First-principles data

- CoPd₈ (space group I4/mmm): r2SCAN elongation of the equilibrium crystal habit 1.03, equilibrium morphology flatness 1, fractional area of the dominant set of symmetry-equivalent faces on the Wulff polyhedron 56.4 %, area-weighted mean surface energy from the Wulff construction 1.63 J m⁻², energy of formation of a 5 nm nanocrystal 0.169 eV per atom, equilibrium morphology sphericity 0.94
- ScTi₃N₄ (space group Cmmm): r2SCAN elongation of the equilibrium crystal habit 1, equilibrium morphology flatness 1, area-weighted mean surface energy from the Wulff construction 1.455 J m⁻², energy of formation of a 5 nm nanocrystal -1.859 eV per atom, equilibrium morphology sphericity 0.81
- Ba₂SrTi₂O₇ (space group I4/mmm): r2SCAN+rVV10 elongation of the equilibrium crystal habit 1, equilibrium morphology flatness 1.859, fractional area of the dominant set of symmetry-equivalent faces on the Wulff polyhedron 48 %, area-weighted mean surface energy from the Wulff construction 0.88 J m⁻², energy of formation of a 5 nm nanocrystal -3.315 eV per atom, equilibrium morphology sphericity 0.84
- Hf₄Al₃ (space group P6/mmm): r2SCAN+rVV10 elongation of the equilibrium crystal habit 1, equilibrium morphology flatness 1.036, fractional area of the dominant set of symmetry-equivalent faces on the Wulff polyhedron 25 %, area-weighted mean surface energy from the Wulff construction 2.29 J m⁻², energy of formation of a 5 nm nanocrystal -0.115 eV per atom, equilibrium morphology sphericity 0.98